Simulation summary

We ran HSE06+D3(BJ) on Ge1 S5 Sn3 Te3 in P3m1 and found that its density of states within about 0.4 eV of the Fermi level is 0.216 states/eV per atom.